Simulation summary

| compound | space group | method | mean surface energy of the equilibrium shape [J/m²] | share of the equilibrium shape on its main form of face [%] | flatness of the equilibrium shape | elongation of the equilibrium shape | sphericity of the equilibrium shape | formation energy of a 5 nm particle [eV per atom] |
|---|---|---|---|---|---|---|---|---|
| Ge2 Sb1 Y3 | No. 59 | r²SCAN | 0.68 | 59 | 1.42 | 1.07 | 0.83 | -0.908 |